First-principles data

r2SCAN with HSE06 band edges predicts that a nitrogen-on-indium antisite (N_In) in orthorhombic ordered In₀.₅Al₀.₅N in Pmc2₁, orthorhombic (in equilibrium with the phases into which the crystal would decompose) has a defect formation energy at mid-gap of 6.33 eV.
r2SCAN+rVV10 with HSE06 band edges predicts that selenium substituting for phosphorus (Se_P) in triclinic CuP₁₀ in P1̄, triclinic (site 2i at 0.25 0.91 0.55, in the growth that favours it most) has a defect formation energy at mid-gap of 0.98 eV.
r2SCAN with HSE06 band edges predicts that S on F's site in SrCF in C2/m (in the growth that favours it most) has a defect formation energy at mid-gap of 3.39 eV.
r2SCAN+rVV10 with HSE06 band edges gives interstitial H in Ag2CdSiTe4 in I-42m (in the growth that favours it most) a defect formation energy at mid-gap of 1.54 eV.